DFT results

At the MS0 level, a neutral Si vacancy in CaAl2Si2 (space group P63/mmc) (30-atom cell) shows a density of states within about 0.4 eV of the Fermi level of 0.218 states/eV per atom.
At the GAM level, ScNiGa4 (space group #11) shows a density of states within about 0.4 eV of the Fermi level of 0.316 states/eV per atom.